DFT results

crystal  space group  case  method  remark  activation energy for Co-vacancy-mediated diffusion at equilibrium under Co-rich conditions, referenced to the most stable site [eV]  equilibrium E_a for Co-vacancy-assisted diffusion from the ground-state site, Si-rich [eV]
cubic cobalt disilicide  Fm-3m  dissolved W, chemical potentials bounded by the elemental phases or spontaneous vacancy formation, competing compounds not considered  RPBE on r²SCAN geometries  the same calculation in r2SCAN missed its lab check; this route is in doubt  6.34  3.37